Calculated properties

LAK on r2SCAN geometries predicts that a Zn atom (bonded to 4 O at 1.90 to 2.10 Å) in amorphous InGaZnO4 with a low mass density of 4.75 g cm⁻³ (defect-free, quenched sample 1) (remark: such values missed their lab check; a learned potential made the glass) has a QCC C_Q for Zn-67 of 26.9 MHz.